Simulation summary

O vacancy in a-InGaZnO4 (quench rate 270 K/ps); HISS (remark: a learned potential made the glass; leaves out levels buried in the valence band; some of its traps are shallow in r2SCAN, and may ionise in a larger cell); standard deviation over sites of the occupied Kohn-Sham defect level, charge 0: 0.49 eV